First-principles data

Q: What does r2SCAN give for ZnWMoO7 (P21/m)?
A: The volume is 12.0 Å³ per atom.

Task: estimate the r2SCAN+rVV10 result for rhombohedral KBaAu3Sb2 (#166).
Answer: volume 30.0 Å³ per atom